At the DFT-PBEsol level, RbCoF6 (space group R-3m) (on the lattice of RbIrF6) shows a density of states within about 0.2 eV of the Fermi energy of 0.929 states/eV per atom and an electron spin polarization in an energy window around E_F of -100 %.

According to mBEEF, TaV₄Zr (space group F4̄3m, no. 216) has a density of states within about 0.2 eV of the Fermi energy of 1.658 states/eV per atom.

At the optB86b-vdW level, Au₃Cr (space group Pm3̄m, no. 221) (remark: not the ground state) shows a density of states within about 0.4 eV of the Fermi energy of 0.469 states/eV per atom and a maximum atom-resolved spin moment of 3.777 Bohr magnetons.

At the SCAN+rVV10 level, Al₂As₄BGa (space group R3m, no. 160) shows a CBM effective mass of 0.11 m_e.

According to HSEsol, Al₂BGa₂P₅ (space group R3m, no. 160) ((101̄0) biaxial strain, ε = +0.5%) has a computed minimum direct energy gap of 1.579 eV.

According to DFT-PBEsol, Ba₂F₆Sr (space group Immm, no. 71) has a static dielectric constant ε_0 of 8.2.

According to DFT-PBEsol, O₆Ru₂Sr (space group P3̄1m, no. 162) has a formation enthalpy of -1.55 eV atom⁻¹.

At the DFT-r2SCAN level, In₂LaRh (space group Cmcm, no. 63) shows a lowest optical phonon frequency at Γ (imaginary shown as negative) of 74.12 1/cm.

According to DFT (LDA), Hg₂Li₂PSb (space group R3m, no. 160) has a density of states within about 0.2 eV of the Fermi energy of 0.107 states/eV per atom.

According to PET-MAD-S 1.6+D3(BJ) (machine-learned potential), Ca₂Cl₅Rb (space group Immm, no. 71) (at 1.5 GPa) has a volume per atom of 25.4 Å³ per atom.

According to SevenNet-l3i5 (machine-learned potential), NiPtTaZn (space group F222, no. 22) (remark: doubtful: it relaxed to a cell whose proportions differ from the given one's by over 8%) has a volume per atom of 14.5 Å³ per atom.

According to DFT-PBEsol, AgInMg₂Se₄ (space group Cm, no. 8) (remark: doubtful: the gap is so narrow that the bands may be crossed or inverted) has a computed minimum direct energy gap of 0.134 eV.